Calculated properties

According to HSE12, the (010) surface of SrBiO2Br (P21/m) (4.2 Å film) (remark: doubtful: it includes the strain energy of another functional's geometry) has a surface energy of 0.39 J/m2.

According to PBEsol, Cs$_{3}$Au$_{2}$Br (P4/mmm) (remark: doubtful) has an electron effective mass of 0.36 m_e.